We ran ωB97M-V/C-PCM//B3LYP-D4 on the aqueous cleavage of the Al-N bond of AlF2(H2O)-NHAl(OH)2(H2O) (a cluster model of AlN) by F⁻ (3 further explicit waters, etchant at 1 mol/L, a path on which the metal first binds the new group) (remark: this method missed its lab check; the change with temperature is unreliable; the metal has fewer neighbors than in many solids, so may react far more easily than its film; the metal may hold too few waters; ωB97M-V's barriers on metals are below measured ones; forms with a further bridge, which can be much lower, were left out) and found that its log10(k_Eyring/s⁻¹) per bond at 80 °C with 1 mol/L etchant is 5.9.